1. cubic Mn₄NbZr (F-43m), double counting: fixed, bands: r2scan, kelvin: 600: r2SCAN+DMFT at 600 K with a fixed double counting, paramagnetic paramagnet's gap by DMFT 0.0 eV
2. Mo2Sb3P2 (Amm2): r2SCAN+rVV10 density 6.93 g/cm³, energy above competing phases 126 meV/atom, cohesive energy 4.22 eV/atom, states at Fermi level 0.43 per eV per atom
3. triclinic Ag₄NiTe₄ (P-1): r2SCAN+rVV10 energy of formation -0.10 eV/atom
4. orthorhombic Li₄O (Pmmn): r²SCAN energy of formation -1.15 eV/atom